At the PBEsol on r2SCAN+rVV10 geometries level, tetragonal-phase (P4mm) PbTiO3(001) with SrO-terminated SrRuO3(001) top and bottom contacts shorted together (ferroelectric thickness 17 cation layers, TiO2 terminal planes, -1% strain along both in-plane axes, cubic perovskite SrRuO3 contacts strained to match the film, ideally abrupt interfaces, one domain) (remark: not checked against measurements; sensitive to spin; carriers spilled into the film in r2SCAN+rVV10, so barriers and fields reflect a pinned band edge, not the interface) shows an out-of-plane internal field E_int in the film (positive if parallel to the polarization) of -4.6 MV/cm. At the TASK on r2SCAN+rVV10 geometries level, a polar Pca2_1 Hf0.5Zr0.5O2(111) slab between the (0001) faces of two ruthenium electrodes shorted together (6 cation planes thick, ordered alloy, hcp Ru strained to fit the film, abrupt single-domain model, polarization counted from cubic fluorite, with 1/2 O removed and 1/2 N added for each outermost cation at its top interface, polarized toward the top interface) (remark: not checked against measurements) shows an out-of-plane internal field E_int in the film (positive if parallel to the polarization) of -1.3 MV/cm. At the PBEsol on r2SCAN+rVV10 geometries level, a shorted capacitor of tetragonal (P4mm) PbTiO3 (001) between Pt(001) electrodes (17 cation planes thick, ending in PbO, fcc Pt strained to fit the film, abrupt single-domain model, with Ca in place of all the outermost cations at its top interface, polarized toward the top interface) (remark: not checked against measurements; carriers spilled into the film in r2SCAN+rVV10, so barriers and fields reflect a pinned band edge, not the interface) shows an out-of-plane internal field E_int in the film (positive if parallel to the polarization) of -3.9 MV/cm. At the PBEsol on r2SCAN+rVV10 geometries level, a metal-ferroelectric-metal stack of (001)-oriented P4mm KNbO3 and Rh(001) electrodes at zero bias (17 cation planes thick, ending in NbO2, fcc Rh strained to fit the film, abrupt single-domain model) (remark: not checked against measurements; sensitive to the k-mesh; carriers spilled into the film in r2SCAN+rVV10, so barriers and fields reflect a pinned band edge, not the interface) shows an out-of-plane internal field E_int in the film (positive if parallel to the polarization) of -1.7 MV/cm. At the r2SCAN+rVV10 level, a shorted capacitor of tetragonal (P4mm) BaTiO3 (001) between SrO-ended SrRuO3(001) electrodes (9 cation planes thick, ending in TiO2, cubic perovskite SrRuO3 strained to fit the film, abrupt single-domain model, polarity named as it started) (remark: not checked against measurements; the film is so thin that its interfaces distort its middle; the film lost most of its polarization as it relaxed) shows an out-of-plane internal field E_int in the film (positive if parallel to the polarization) of -0.5 MV/cm. According to r2SCAN+rVV10, a polar Pca2_1 Hf0.5Zr0.5O2(001) slab between the (111) faces of two rhodium electrodes shorted together (idealized single-domain stack with sharp interfaces, ordered alloy film of 8 cation planes, its in-plane lattice imposed on cubic close-packed Rh, polarization taken as the change from cubic fluorite) (remark: not checked against measurements; the electrode is strained by up to 5.4%) has an out-of-plane internal field E_int in the film (positive if parallel to the polarization) of 1.4 MV/cm. At the r2SCAN+rVV10 level, a short-circuited metal-insulator-metal stack of hexagonal wurtzite Al0.67Sc0.33N(0001) with SrO-terminated SrMoO3(001) on both sides (8 cation planes thick, ordered alloy with zigzag chains of the rarer cation, cubic perovskite SrMoO3 strained to fit the film, abrupt single-domain model) (remark: not checked against measurements; an electrode reconstructed; sensitive to spin; carriers spilled into the film in r2SCAN+rVV10, so barriers and fields reflect a pinned band edge, not the interface) shows an out-of-plane internal field E_int in the film (positive if parallel to the polarization) of -16.3 MV/cm. At the PBEsol on r2SCAN+rVV10 geometries level, a polar Pca2_1 Hf0.5Zr0.5O2(001) slab between the (110) faces of two niobium electrodes shorted together (8-cation-layer monodomain ordered-alloy film, abrupt interfaces, body-centered cubic niobium strained to match, cubic fluorite as the polarization reference) (remark: not checked against measurements) shows an out-of-plane internal field E_int in the film (positive if parallel to the polarization) of -1.1 MV/cm. According to TASK on r2SCAN+rVV10 geometries, a short-circuited ZrB2(0001)/AlN(0001)/ZrB2(0001) capacitor with a wurtzite film and B-terminated electrodes (single-domain film of 8 cation layers, abrupt interfaces, AlB2-type ZrB2 coherently strained to the film) (remark: not checked against measurements) has an out-of-plane internal field E_int in the film (positive if parallel to the polarization) of 8.8 MV/cm. At the LDA on r2SCAN+rVV10 geometries level, a metal-ferroelectric-metal stack of (001)-oriented P4mm BaTiO3 and Ag(001) electrodes at zero bias (17 cation planes thick, ending in BaO, fcc Ag strained to fit the film, abrupt single-domain model) (remark: not checked against measurements; sensitive to the k-mesh) shows an out-of-plane internal field E_int in the film (positive if parallel to the polarization) of -2.3 MV/cm. According to PBEsol on r2SCAN+rVV10 geometries, a polar o-phase (Pca21) HfO2 (001) layer between two grounded Co-terminated CoSi2 (001) contacts (idealized single-domain stack with sharp interfaces, film of 8 cation planes, its in-plane lattice imposed on CoSi2 (CaF2 prototype), polarization taken as the change from cubic fluorite) (remark: not checked against measurements; the electrode is strained by up to 5.6%) has an out-of-plane internal field E_int in the film (positive if parallel to the polarization) of 6.4 MV/cm. According to r2SCAN+rVV10, a polar Pca2_1 Hf0.5Zr0.5O2(001) slab between the (110) faces of two molybdenum electrodes shorted together (8 cation planes thick, ordered alloy, bcc Mo strained to fit the film, abrupt single-domain model, polarization counted from cubic fluorite, with 1/2 O removed and 1/2 F added for each outermost cation at its top interface, polarized away from the top interface) (remark: not checked against measurements) has an out-of-plane internal field E_int in the film (positive if parallel to the polarization) of -0.7 MV/cm. At the self-consistent HSE06 on r2SCAN+rVV10 geometries level, a shorted capacitor of wurtzite Al0.67Sc0.33N (0001) between C-ended TaC(111) electrodes (8 cation planes thick, ordered alloy with zigzag chains of the rarer cation, rock-salt TaC strained to fit the film, abrupt single-domain model) (remark: not checked against measurements; a hybrid is unreliable in the metal) shows an out-of-plane internal field E_int in the film (positive if parallel to the polarization) of 2.3 MV/cm. According to r2SCAN+rVV10, a shorted capacitor of tetragonal (P4mm) BaTiO3 (001) between Rh-ended RhAl(001) electrodes (17 cation planes thick, ending in BaO, CsCl-type RhAl strained to fit the film, abrupt single-domain model) (remark: not checked against measurements; the electrode is strained by up to 5.7%) has an out-of-plane internal field E_int in the film (positive if parallel to the polarization) of 0.1 MV/cm. At the RPBE on r2SCAN+rVV10 geometries level, a polar o-phase (Pca21) HfO2 (001) layer between two grounded Si-terminated NiSi2 (001) contacts (idealized single-domain stack with sharp interfaces, film of 8 cation planes, its in-plane lattice imposed on NiSi2 (CaF2 prototype), polarization taken as the change from cubic fluorite) (remark: not checked against measurements; the electrode is strained by up to 6.7%; an electrode reconstructed) shows an out-of-plane internal field E_int in the film (positive if parallel to the polarization) of -1.2 MV/cm. According to r2SCAN+rVV10, a (001)-oriented ferroelectric BaTiO3 film (P4mm) sandwiched between short-circuited cobalt-terminated CoAl(001) electrodes (16 cation planes thick, ending in TiO2 below and BaO above, CsCl-type CoAl strained to fit the film, abrupt single-domain model, polarized toward the top interface) (remark: not checked against measurements; carriers spilled into the film in r2SCAN+rVV10, so barriers and fields reflect a pinned band edge, not the interface) has an out-of-plane internal field E_int in the film (positive if parallel to the polarization) of -2.3 MV/cm.